First-principles data

* CaBiS2Br (No. 12): WC hole effective mass m_h* harmonically averaged over directions 1.911 mₑ
* Na2CdGeSeS3 (No. 8): LDA hole effective mass m_h* harmonically averaged over directions 0.919 mₑ
* KHf2N3 (No. 164): r²SCAN hole effective mass m_h* harmonically averaged over directions 0.466 mₑ
* LaSb2O4I (P4/mmm): PBEsol hole effective mass m_h* harmonically averaged over directions 0.777 mₑ, shear modulus (VRH average) 39.01 GPa, Young's modulus (Voigt–Reuss–Hill average) 99.03 GPa, C11 163.0 GPa, C12 74.04 GPa